Calculated properties

Compound  Space group  Case  Functional  Remark  Result
CoCu  P3m1  at 2 GPa  LDA  -  electronic density of states near the Fermi level (within about 0.2 eV) 0.709 states/eV per atom; average Fermi velocity 3.740 10⁵ m/s; spin polarization around the Fermi energy -50.78 %; max. atomic spin moment m_s 1.518 Bohr magnetons
Ba2AlO4  I4/mmm  -  r2SCAN+SOC  -  electronic density of states near the Fermi level (within about 0.2 eV) 1.023 states/eV per atom
Ba2IrO4  I4/mmm  lattice parameters set to Sr2IrO4 values  r2SCAN  doubtful: the cells may be in different spin or electronic states, so their differences needn't come from the stated change  electronic density of states near the Fermi level (within about 0.2 eV) 0.428 states/eV per atom; Hill shear modulus 62.50 GPa; isotropic Young's modulus in the Voigt–Reuss–Hill (VRH) scheme 170.7 GPa; second-order elastic constant C11 345.0 GPa; second-order elastic constant C12 177.9 GPa
AgCuZnGeTe4  I-4  +2% biaxial strain in the (001) plane  SOGGA  -  electronic density of states near the Fermi level (within about 0.2 eV) 0.113 states/eV per atom; strain energy 3.413 meV per atom; half-trace of the in-plane stress tensor (compression negative) 0.978 GPa
rhombohedral perovskite LaCuO3  -  -  optB86b-vdW  -  electronic density of states near the Fermi level (within about 0.2 eV) 0.270 states/eV per atom
NaCa2Ga4  Immm  -  vdW-DF-cx  -  electronic density of states near the Fermi level (within about 0.2 eV) 0.434 states/eV per atom
TiV3In2Ge2  P3m1  -  PBEsol  -  electronic density of states near the Fermi level (within about 0.2 eV) 0.851 states/eV per atom
Nb3Mn  P4/nmm  -  PBEsol  not the ground state  electronic density of states near the Fermi level (within about 0.2 eV) 1.264 states/eV per atom; spin polarization around the Fermi energy 23.00 %; max. atomic spin moment m_s 0.920 Bohr magnetons